## (100) CoSc3As2 surface in Pnma, treated as non-magnetic
DFT-r2SCAN results
surface formation energy: 1.37 J/m^2

## (110) MoAg2K8S8 surface in C2
DFT-r2SCAN results
remark: may be polar
surface formation energy: 0.23 J/m^2

## (331) Hg2SiOF6 surface in Fd-3m
DFT-r2SCAN results
remark: may be polar
surface formation energy: 0.43 J/m^2

## BaMnSb2 in I4/mmm, (101) surface
DFT-r2SCAN results
surface formation energy: 0.62 J/m^2

## (111) Al2BeO4 surface in Pnma
DFT-r2SCAN results
surface formation energy: 1.99 J/m^2

## (10-1) Zr2Mn2YLi3N6 surface in Cm
DFT-r2SCAN results
remark: may be polar
surface formation energy: 1.03 J/m^2

## BaY2MnHPO2F2 in R3m, (11-20) surface
DFT-r2SCAN results
surface formation energy: 0.71 J/m^2

## (10-1) ZrScMgN3 surface in C2/m
DFT-r2SCAN results
surface formation energy: 1.30 J/m^2

## (111) RhFe3 surface in Fm-3m
DFT-r2SCAN results
surface formation energy: 2.56 J/m^2

## (11-20) rhombohedral AlLaO3 surface in R-3c
DFT-r2SCAN results
surface formation energy: 1.51 J/m^2

## (010) Th2BC surface in Cmcm
DFT-r2SCAN results
surface formation energy: 0.85 J/m^2

## (110) Sn2CoMnTh surface in P4/nmm
DFT-r2SCAN results
surface formation energy: 1.14 J/m^2